Calculated properties

barium telluride, thin film exposing the (110) face, ~10 Å thick, outermost Ba replaced by Pb by r2SCAN+rVV10 => ionization potential 5.52 eV
cubic ordered Si₀.₁₂₅Ge₀.₈₇₅ (space group P4̄3m, #215), Al replacing Ge (Al_Ge) (next to 4 Ge), on 1 of 56 sublattice sites by GGA-PBE => unit cell dimension a 5.716 Å, average of the 4 shortest interatomic distances from the doping site 2.475 Å, atomic volume change ΔΩ/Ω0 -0.257 %